At the DFT-HSE06 level, GaCuAu2 (P4/mmm, No. 123) (remark: without LO-TO splitting) shows a highest phonon wavenumber at q = 0 (without LO–TO splitting) of 163 cm-1.
At the SevenNet-l3i5 (machine-learned potential) level, TmAgSe2 (R-3m, No. 166) (remark: doubtful: it relaxed to a cell whose proportions differ from the given one's by over 8%; without LO-TO splitting) shows a highest phonon wavenumber at q = 0 (without LO–TO splitting) of 163 cm-1.
At the EAM (force field) level, Co3Ni7 (C2/m) (remark: without LO-TO splitting) shows a highest phonon wavenumber at q = 0 (without LO–TO splitting) of 319 cm-1.
At the PET-OMat-S (machine-learned potential) level, Nb7Mo (I4/mmm) (remark: without LO-TO splitting) shows a highest phonon wavenumber at q = 0 (without LO–TO splitting) of 229 cm-1.